First-principles data

r²SCAN+rVV10 gives C10H8N14Zn in P-1 a K0 of 16 GPa.
r2SCAN meta-GGA gives Sr2Mg6Ga3 in P-62m an absorption cross section per unit volume of a small sphere in water from 400 to 700 nm of 20 μm²/μm³ and an absorption cross section per unit volume of a small sphere in water from 700 to 1350 nm of 5.7 μm²/μm³.